Hf$_2$Zr$_3$N$_5$ (space group I4/mmm, #139)
functional: DFT-r2SCAN
theoretical density: 9.832 g/cm^3
avg. NN distance r$_{NN}$: 2.257 Å
lattice parameter along the a axis: 3.221 Å
unit-cell edge length c: 22.82 Å
average Zr-site bond length (6 nearest neighbors): 2.287 Å

Ti$_2$MoGe$_6$ (space group C222, #21), -1% biaxial strain in the (001) plane
functional: DFT-r2SCAN
longest Mo bond length in the first coordination shell: 2.805 Å
strain component in the direction normal to (001): 0.321 %

MnFe$_4$Pt$_2$Ni (space group P2/m, #10), Pmmm order
functional: PBEsol+DMFT
largest long-lived d-shell local moment in the paramagnetic state: 3.517 μB
maximum instantaneous local moment of a d shell: 3.694 μB

CoCu$_2$Ni$_2$ (space group I4mm, #107)
functional: DFT-HSE06
near-Fermi-level density of states (DOS, window half-width ≈ 0.2 eV): 0.386 states/eV per atom
spin polarisation in the vicinity of the Fermi level: -43.57 %
largest single-site spin moment (m$_{max}$): 2.154 μB

Sn6SSeTe4 (space group Cm)
functional: DFT-r2SCAN
remark: doubtful: it relaxed to a cell whose proportions differ from the given one's by over 8%
bulk modulus B$_0$: 7 GPa

Ta$_2$W$_3$CrN$_6$ (space group C2/m, #12)
functional: PET-OMat-S (machine-learned potential)
cell volume per atom: 10.1 Å³/atom

Fe$_2$Ni$_3$Cu (space group P4/mmm, #123)
functional: EAM (force field)
lowest ω$_{opt}$(Γ) (< 0 if imaginary): 99.23 cm⁻¹

BiFe$_2$AlO$_6$ (space group P4/mmm, #123)
functional: optPBE-vdW
cell volume per atom: 11.0 Å³/atom